DFT results

formula & system & theory & remark & result \\
\hline
a parallel bilayer of WS2 sliding from AbA BcB to AbA CaC stacking & at +2% biaxial strain, sites lettered from the bottom, anions in capitals & optB86b-vdW & not checked against measurements & peak interlayer shear stress 474 MPa \\
parallel bilayer MoSi2N4 sliding AbBcBbA BcCaCcB → AbBcBbA CaAbAaC (sites lettered from the bottom, anions in capitals) & sites lettered from the bottom, anions in capitals & rev-vdW-DF2 & not checked against measurements & peak interlayer shear stress 465 MPa \\
antiparallel bilayer of H-WTe2 on GaS sliding from AbbA BaB to AbbA CbC stacking & sites lettered from the bottom, anions in capitals, strained to a common lattice & DFT-LDA & not checked against measurements & peak interlayer shear stress (out of AbbA BaB stacking) 532 MPa \\
bilayer of GaSe-type Ga2SSe (S-Ga-Ga-Se from the bottom) on HfS2 sliding from AbC AccA to AbC BaaB stacking & sites lettered from the bottom, anions in capitals, strained to a common lattice & r2SCAN+rVV10 & not checked against measurements; the shear stress is rough & peak interlayer shear stress (out of AbC AccA stacking) 327 MPa \\